Simulation summary

Calculations on Pd2Pt3 (space group R-3m) (on the lattice of Pd2Ni3) with DFT (PBE) yield a density of states within about 0.2 eV of the Fermi energy of 1.398 states/eV per atom.
With DFT (PBE), we obtain for InAlN2 (space group P3m1, trigonal) a ΔHf of -0.50 eV atom⁻¹.
With PBE+D3, we obtain for Ba2CaAs2 (space group Cmc21, orthorhombic) (under biaxial strain of +3.6% in the (001) plane) a me* of 0.35 m₀.
With DFT (PBEsol), we obtain for CdZn3SO3 (space group Pm, monoclinic) an a-axis lattice constant of 5.472 Å, a unit-cell edge length b of 3.464 Å, a c of 6.223 Å, a density ρ of 5.473 g/cm³, a ⟨dNN⟩ of 2.026 Å and a lattice parameter β (conventional cell) of 91.69 degrees.